We ran HSE06 + SOC on the ZnxCd1−xSe (x = 0.1875)/GaSb heterojunction (substrate: GaSb(110)) and found that its hole barrier from the first layer into the second is -1.477 eV, its theoretical first layer's gap is 1.403 eV and its theoretical second layer's gap is 0.593 eV.

We ran a dielectric-dependent hybrid + SOC on β-Al0.25In0.25Ga1.5O3/β-Ga2O3 on β-Al0.25In0.25Ga1.5O3(010) (remark: this method failed a lab check: barrier for holes) and found that its hole barrier from the first layer into the second is 0.004 eV.

We ran a dielectric-dependent hybrid + SOC on the PbTiO3/Ca0.5Pb0.5Sn0.25Ti0.75O3 heterojunction (substrate: LSAT(001)) and found that its hole barrier from the first layer into the second is -0.039 eV, its theoretical first layer's gap is 2.300 eV and its theoretical second layer's gap is 2.416 eV.

We ran a dielectric-dependent hybrid + SOC on LaAlO3/YGaO3 on LaAlO3(001) and found that its hole barrier from the first layer into the second is 0.203 eV, its theoretical first layer's gap is 5.680 eV and its theoretical second layer's gap is 6.521 eV.

When the InxAl1−xSb (x = 0.375)/MgSe1−xTex (x = 0.875) heterojunction (substrate: In0.375Al0.625Sb(110)) is calculated with HSE06 + SOC, the hole barrier from the first layer into the second is 1.383 eV, the theoretical first layer's gap is 1.226 eV and the theoretical second layer's gap is 2.869 eV.

We ran HSE06 + SOC on the Al0.1875Ga0.8125As0.375Sb0.625/InAs heterojunction (substrate: InAs(001)) and found that its hole barrier from the first layer into the second is 0.421 eV and its theoretical second layer's gap is 0.300 eV.

We ran a dielectric-dependent hybrid + SOC on the Ca0.5Pb0.5Hf0.25Ti0.75O3/KTaO3 heterojunction (substrate: SrTiO3(001)) and found that its hole barrier from the first layer into the second is 1.585 eV, its theoretical first layer's gap is 2.361 eV and its theoretical second layer's gap is 3.854 eV.

When the BaxPb1−xSnO3 (x = 0.5)/SrSnO3 heterojunction (substrate: SrSnO3(001)) is calculated with a dielectric-dependent hybrid + SOC, the hole barrier from the first layer into the second is 0.622 eV, the theoretical first layer's gap is 3.112 eV and the theoretical second layer's gap is 4.281 eV.

When the KTaxNb1−xO3 (x = 0.25)/KTaO3 heterojunction (substrate: KTa0.75Nb0.25O3(001)) is calculated with a dielectric-dependent hybrid + SOC, the hole barrier from the first layer into the second is 0.158 eV, the theoretical first layer's gap is 3.021 eV and the theoretical second layer's gap is 3.772 eV.

When Al0.1875Ga0.8125As0.375Sb0.625/GaSb on GaSb(001) is calculated with HSE06 + SOC, the hole barrier from the first layer into the second is -0.146 eV and the theoretical second layer's gap is 0.589 eV.

We ran a dielectric-dependent hybrid + SOC on the SrHfO3/BaxPb1−xSnO3 (x = 0.5) heterojunction (substrate: Ba0.5Pb0.5SnO3(001)) and found that its hole barrier from the first layer into the second is -0.336 eV, its theoretical first layer's gap is 6.434 eV and its theoretical second layer's gap is 3.025 eV.

We ran HSE06 + SOC on the MgxZn1−xO (x = 0.125)/ZnO heterojunction (substrate: ZnO(0001)) (remark: this method failed a lab check: barrier for holes) and found that its hole barrier from the first layer into the second is -0.093 eV.

When the HgxCd1−xS (x = 0.4375)/InP heterojunction (substrate: InP(110)) is calculated with HSE06 + SOC, the hole barrier from the first layer into the second is -0.464 eV, the theoretical first layer's gap is 1.268 eV and the theoretical second layer's gap is 1.384 eV.

We ran a dielectric-dependent hybrid + SOC on the LaGaO3/KTaxNb1−xO3 (x = 0.25) heterojunction (substrate: KTa0.25Nb0.75O3(001)) and found that its hole barrier from the first layer into the second is -0.114 eV, its theoretical first layer's gap is 5.449 eV and its theoretical second layer's gap is 3.019 eV.

We ran a dielectric-dependent hybrid + SOC on the β-Al0.5In0.25Ga1.25O3/β-Al1.25In0.25Ga0.5O3 heterojunction (substrate: β-Al0.5In0.25Ga1.25O3(010)) (remark: this method failed a lab check: barrier for holes) and found that its hole barrier from the first layer into the second is 0.221 eV.

When GaSb/Zn0.875Mg0.125Te on InAs(110) is calculated with HSE06 + SOC, the hole barrier from the first layer into the second is 0.872 eV, the theoretical first layer's gap is 0.619 eV and the theoretical second layer's gap is 2.029 eV.